Computed values

polar orthorhombic ZrO2 (space group Pca2_1) with 3.12% of the cations replaced by Y and 3.12% by Nb (zero stress, one Zr30YNbO64 SQS supercell, coherent switching path through the t-phase) was studied in r²SCAN+rVV10 (remark: not checked against measurements), where its ferroelectric switching barrier equals 37.1 meV per formula unit, its energy difference between the reversed and initial states at fixed dopant positions equals -1.9 meV per formula unit and its half of the polarisation reversal 2P_s along the c-axis equals 53.3 μC cm⁻². La-substituted polar orthorhombic Hf0.5Zr0.5O2 with La on 6.25% of cation sites and 1.56% of the O sites vacant to compensate it (biaxially strained (0%) (111) film, single Hf15Zr15La2O63 SQS, coherent polarization reversal through the tetragonal structure) was studied in DFT (LDA) (remark: not checked against measurements; the tetragonal structure is distorted), where its ferroelectric switching barrier equals 53.3 meV per formula unit, its energy difference between the reversed and initial states at fixed dopant positions equals 40.4 meV per formula unit and its half of the polarisation reversal 2P_s along the c-axis equals 49.5 μC cm⁻².